crystal & symmetry & method & energy of mixing from RbMgAsCl6 and RbMgAsBr6 in the P312 structure [meV/atom] \\
\hline
RbMgAsBr₃Cl₃ & P1, triclinic & LDA & -1.825 \\